First-principles data

r2SCAN+rVV10 run on freestanding ZrO2 membrane with (011) faces and 8 cation layers, derived from the polar oIII polymorph (Pca2_1), polar axis: c, biaxial strain: +3%, adsorbates per 40 Å² cell: 1 OH⁻ (positive face) + 1 H⁺ (negative face) (remark: not checked against measurements) finished: Δd_7,8/d_bulk (cation layers counted from the positive-polarization face) = -13.9 %